DFT results

Crystal; Symmetry; Case; Method; Result
S4TaW; -; atomically thin sheet, +1.5% in-plane uniaxial strain perpendicular to the shortest lattice vector, other dimensions fixed; PBEsol; "mean distance to the nearest neighbour 2.419 Å; height between the outermost atoms 3.105 Å; shortest distance from Ta to its first shell of neighbours 2.438 Å; longest distance from Ta to its first shell of neighbours 2.469 Å"
monoclinic Hf2O8TiV; #10; strained +1.5% in shear between [001] and [010]; PBE; "mean distance to the nearest neighbour 1.980 Å; shortest distance from O to its first shell of neighbours 1.908 Å; longest distance from O to its first shell of neighbours 2.118 Å"
rhombohedral CdPbSeTe; #160; -1.5% equibiaxial strain in (0001), other strain components zero; PBE; "mean distance to the nearest neighbour 2.968 Å; shortest distance from Se to its first shell of neighbours 2.878 Å; longest distance from Se to its first shell of neighbours 3.090 Å"
tetragonal Br2CuF2Sc; #99; in the CuScF2Cl2 lattice; PBE+D3(BJ); "mean distance to the nearest neighbour 2.258 Å; mean distance from the Br site to its first shell of neighbours 2.522 Å"
tetragonal GeMoSi; #107; +2% equibiaxial strain in (001), other strain components zero; PBEsol; "mean distance to the nearest neighbour 2.629 Å; shortest distance from Si to its first shell of neighbours 2.612 Å; longest distance from Si to its first shell of neighbours 2.736 Å"
Ga8P7As; F-43m; +2.25% biaxial strain in the (111) plane, other dimensions held; PBE; "mean distance to the nearest neighbour 2.410 Å; shortest distance from Ga to its first shell of neighbours 2.397 Å; longest distance from Ga to its first shell of neighbours 2.484 Å"
Ga2NP; R3m; on the lattice of Al2NP; PBEsol; mean distance to the nearest neighbour 2.043 Å
cubic AgCuNi2; #216; in the Ni2CuSn lattice; r2SCAN; "mean distance to the nearest neighbour 2.569 Å; mean distance from the Ag site to its 8 nearest neighbours 2.569 Å"
monoclinic C3GePb3Sn; #6; +2% equibiaxial strain in (100), other strain components zero; PBEsol; "mean distance to the nearest neighbour 2.328 Å; shortest distance from Pb to its first shell of neighbours 2.273 Å; longest distance from Pb to its first shell of neighbours 2.607 Å"
SSeSnZn; -; atomically thin sheet; LDA; "mean distance to the nearest neighbour 2.375 Å; height between the outermost atoms 2.600 Å; lattice constant a 3.883 Å; lattice constant b 4.496 Å; mean distance from the Zn site to its 3 nearest neighbours 2.290 Å"
tetragonal Al7Sn; #123; in the GaAl7 lattice; PBEsol; "mean distance to the nearest neighbour 2.783 Å; mean distance from the Sn site to its 12 nearest neighbours 2.891 Å"
monoclinic CoIr3Si4; #6; in the CoNi3Si4 lattice; PBEsol; "mean distance to the nearest neighbour 2.254 Å; mean distance from the Ir site to its 10 nearest neighbours 2.486 Å"